DFT results

According to HSE06 at r2SCAN's lattice, the O_i defect in quartz (SiO2) (P3221, #154) (q = +1, point group C1) has a bond length O-O (at the defect) of 1.300 Å. At the PBEsol at r2SCAN's lattice level, the (O_i + O_i) complex in monoclinic HfO2 (P21/c, #14) (q = +1, 3-coordinate O site, point group C1) shows a bond length O-O (the shortest at the defect) of 1.404 Å and a bond length O-O (the 2nd shortest at the defect) of 1.475 Å. At the r2SCAN+rVV10 level, an O atom (bonded to O and Al of the surface) of reacted atomic O (turned into HO2 (with OH from the slab, on Al)) on amorphous Al2O3 with 7.2 OH per nm² (coverage 0.90 per nm²) (remark: one small patch, and a learned potential made the glass; the surface is metastable, as it has a lower form; other products may be lower) shows a bond length O-O (to the surface) of 1.46 Å, a bond length O-Al (to the surface) of 1.83 Å and a height above the adsorbate-free surface's top heavy atom of -0.6 Å. According to PBEsol at r2SCAN's lattice, the (O_i + O_i) complex in β-Ga2O3 (-2 charge state, Ci symmetry) has a bond length O-O (at the defect) of 1.416 Å. At the RPBE at r2SCAN's lattice level, the O_i defect in monoclinic InGaZnO4 (P2/m, #10) (Ga/Zn row ordering, q = 0, point group C1, approximately Cs) shows a bond length O-O (at the defect) of 1.458 Å. At the r2SCAN+rVV10 level, an O atom (bonded to O and 3 Mg of the surface) of adsorbed atomic O on fluorinated MgO(111), with 13.1 bridging F per nm² (coverage 1.09 per nm²) (remark: a bond of the surface opens) shows a bond length O-O (to the surface) of 1.42 Å, a bond length O-Mg (to the surface) of 1.93 Å and a height above the adsorbate-free surface's top heavy atom of -1.3 Å. According to r2SCAN, interstitial O next to interstitial O in bixbyite In2O3 (Ia-3) (charge 0, C1 symmetry) has a bond length O-O (the shortest at the defect) of 1.486 Å, a bond length O-O (the 2nd shortest at the defect) of 1.488 Å and a net spin moment of 0 μB. According to r2SCAN+rVV10, an O atom (in O2; bonded to O, and to Si of the surface; one of 2 alike) of reacted O2 (inserted into a surface Si-Si bond) on Si0.5Ge0.5(100) with all dimers as OH–Si–Ge–H, alternating in orientation along the row (areal coverage of 0.82 per square nanometer) (remark: one random arrangement of the alloy; other products may be lower) has a bond length O-O of 1.49 Å, a bond length O-Si (to the surface) of 1.68 Å and a height above the adsorbate-free surface's top heavy atom of -0.6 Å.